DFT results

## trigonal SnPd6La2(10-11) (P-3m1, No. 164), t_film = 7.7 Å
rev-vdW-DF2 results
specific surface energy: 1.17 J/m^2

## GaInYLa, slab model of the (110) surface, around 8 Å in thickness
HISS+SOC results
work function Φ: 3.51 eV

## monoclinic TiNb2HfO8 (Pm, No. 6), point defect Va_Nb[0] (site 2 of 2), 24 atoms per supercell, pure elements as reference
HSE results
remark: doubtful: it includes the strain energy of another functional's geometry
formation energy E_f: 5.31 eV

## Zr3SeTe5 (P3m1), neutral Zr vacancy (site 3 of 3), 36-atom cell, from the pure elements
MACE-MPA-0 (machine-learned potential) results
remark: doubtful: it includes the strain energy of another functional's geometry
formation energy E_f: 4.77 eV

## BaCu2P2 (P4/nmm), neutral H interstitial, 30-atom cell, from the pure elements
r²SCAN results
formation energy E_f: 0.09 eV

## monoclinic Sc2Y2La2O9 (Cm, No. 8), point defect Ti_Y (5-fold site), on 1 of 4 sublattice sites
r²SCAN results
net spin magnetisation per cell: 1 Bohr magnetons
largest atomic spin magnetic moment: 0.078 Bohr magnetons

## orthorhombic Ti3GeC(110) (Cmcm, No. 63), t_film = 6.0 Å
HSE results
work function Φ: 3.51 eV

## triclinic FeNaSO4F (P-1, No. 2), point defect Se_O (site 4 of 4), on 1 of 16 sublattice sites
r²SCAN results
net spin magnetisation per cell: 0.000 Bohr magnetons
largest atomic spin magnetic moment: 3.509 Bohr magnetons